## Ni2CuSi (I4/mmm)
derived from our DFT code (r²SCAN), and from the RPA on the lowest face (on RPBE's orbitals, with r²SCAN's relaxation) results
ratio of shear modulus times atomic spacing to surface energy by the RPA: 7.3

## AlB2 (P6/mmm)
derived from our DFT code (r²SCAN), and from the RPA on the lowest face (on RPBE's orbitals, with r²SCAN's relaxation) results
ratio of shear modulus times atomic spacing to surface energy by the RPA: 21.6

## SrAl3 (Cmcm)
derived from our DFT code (r²SCAN), and from the RPA on the lowest face (on RPBE's orbitals, with r²SCAN's relaxation) results
ratio of shear modulus times atomic spacing to surface energy by the RPA: 10.9

## Ni2ZnSi (Fm-3m)
derived from our DFT code (r²SCAN), and from the RPA on the lowest face (on RPBE's orbitals, with r²SCAN's relaxation) results
ratio of shear modulus times atomic spacing to surface energy by the RPA: 8.1

## Ba2Bi (I4/mmm)
derived from our DFT code (r²SCAN+rVV10), and from the RPA on the lowest face (on RPBE's orbitals, with r²SCAN+rVV10's relaxation) results
ratio of shear modulus times atomic spacing to surface energy by the RPA: 13.4

## TiNbNi6 (Pmm2)
derived from VASP (r²SCAN), and from the RPA on the lowest face (on RPBE's orbitals, with r²SCAN's relaxation) results
ratio of shear modulus times atomic spacing to surface energy by the RPA: 7.7

## ZrGaAl2 (I4/mmm)
derived from our DFT code (r²SCAN), and from the RPA on the lowest face (on RPBE's orbitals, with r²SCAN's relaxation) results
ratio of shear modulus times atomic spacing to surface energy by the RPA: 13.7

## Ni4Zn2AlGe (P4/mmm)
derived from VASP (r²SCAN), and from the RPA on the lowest face (on RPBE's orbitals, with r²SCAN's relaxation) results
ratio of shear modulus times atomic spacing to surface energy by the RPA: 7.3

## CsCl-type IrGa (Pm-3m)
derived from our DFT code (r²SCAN), and from the RPA on the lowest face (on RPBE's orbitals, with r²SCAN's relaxation) results
ratio of shear modulus times atomic spacing to surface energy by the RPA: 11.1

## Cu2NiSi (P21/m)
derived from our DFT code (r²SCAN), and from the RPA on the lowest face (on RPBE's orbitals, with r²SCAN's relaxation) results
ratio of shear modulus times atomic spacing to surface energy by the RPA: 7.6

## ZrTc (Pm-3m)
derived from our DFT code (r²SCAN), and from the RPA on the lowest face (on RPBE's orbitals, with r²SCAN's relaxation) results
ratio of shear modulus times atomic spacing to surface energy by the RPA: 7.0

## Ca2Pd2Ga (Immm)
derived from our DFT code (r²SCAN), and from the RPA on the lowest face (on RPBE's orbitals, with r²SCAN's relaxation) results
ratio of shear modulus times atomic spacing to surface energy by the RPA: 9.4